First-principles data

With DFT-HSE06, we obtain for CoFe3In3SnO12 (space group P63mc) (remark: the magnetic order is undecided) a largest atomic moment of 3.85 μB and a magnetisation of 0.00 T. Calculations on Ba4La2HfTi5H6O12 (space group P-3m1) with DFT-r2SCAN yield a largest atomic moment of 0.63 μB, a magnetisation of 0.00 T and a size of the spin polarisation at Fermi level of 0.00 %. Calculations on LaMnAlO4 (space group Pnma) with r2SCAN+U (remark: the magnetic order is undecided) yield a largest atomic moment of 4.29 μB, a magnetisation of 0.00 T and a lead of parallel spins over the best other order of 0.0 meV per magnetic atom. Calculations on Ni2Bi (space group C2/m) with r2SCAN+rVV10 (remark: the magnetic order is undecided) yield a largest atomic moment of 0.83 μB, a magnetisation of 0.25 T, a size of the spin polarisation at Fermi level of 51 % and a lead of parallel spins over the best other order of 0.0 meV per magnetic atom. Calculations on Al3CrO6 (space group P321) with r2SCAN+U yield a largest atomic moment of 2.42 μB, a magnetisation of 0.00 T and a lead of parallel spins over the best other order of -204 meV per magnetic atom. With DFT-r2SCAN, we obtain for Fe2Co4GaSi (space group P4/mmm) a largest atomic moment of 3.04 μB, a magnetisation of 1.44 T, a size of the spin polarisation at Fermi level of 100 % and a lead of parallel spins over the best other order of 303 meV per magnetic atom. Calculations on Cu2NiO3 (space group C2/m) with r2SCAN+U yield a largest atomic moment of 1.65 μB, a magnetisation of 0.00 T and a lead of parallel spins over the best other order of -31 meV per magnetic atom. Calculations on ScMgNi5 (space group P3m1) with DFT-r2SCAN (remark: the magnetic order is undecided) yield a largest atomic moment of 0.72 μB, a magnetisation of 0.10 T, a size of the spin polarisation at Fermi level of 20 % and a lead of parallel spins over the best other order of 0.0 meV per magnetic atom. With DFT-r2SCAN, we obtain for FeCo2Pd (space group P4/mmm) a largest atomic moment of 2.99 μB, a magnetisation of 1.65 T, a size of the spin polarisation at Fermi level of 60 % and a lead of parallel spins over the best other order of 32 meV per magnetic atom. Calculations on MgCr2Te4 (space group Fd-3m) with HSE06+D3 yield a largest atomic moment of 3.21 μB, a magnetisation of 0.38 T and a lead of parallel spins over the best other order of 15 meV per magnetic atom. With r2SCAN+U+rVV10, we obtain for YCu3CrTc3O12 (space group R-3) a largest atomic moment of 2.34 μB, a magnetisation of 0.17 T and a lead of parallel spins over the best other order of -169.5 meV per magnetic atom. Calculations on YMnCoSi2 (space group P4/nmm) with DFT-r2SCAN yield a largest atomic moment of 3.25 μB, a magnetisation of 0.00 T, a size of the spin polarisation at Fermi level of 0.00 % and a lead of parallel spins over the best other order of -18 meV per magnetic atom. With DFT-r2SCAN, we obtain for Ti4Mn2O (space group Fd-3m) a largest atomic moment of 2.56 μB, a magnetisation of 0.29 T, a size of the spin polarisation at Fermi level of 11 % and a lead of parallel spins over the best other order of 25 meV per magnetic atom. With DFT-r2SCAN, we obtain for VRu3Si2 (space group P-3m1) (remark: the magnetic order is undecided) a largest atomic moment of 0.96 μB, a magnetisation of 0.15 T, a size of the spin polarisation at Fermi level of 100 % and a lead of parallel spins over the best other order of 0.0 meV per magnetic atom. Calculations on Ni2FeGe (space group Fm-3m) with DFT-r2SCAN yield a largest atomic moment of 3.04 μB, a magnetisation of 0.00 T, a size of the spin polarisation at Fermi level of 0.00 % and a lead of parallel spins over the best other order of -5 meV per magnetic atom. With r2SCAN+rVV10, we obtain for Sc4MnCo6Si (space group P-3m1) a largest atomic moment of 2.94 μB and a magnetisation of 0.18 T.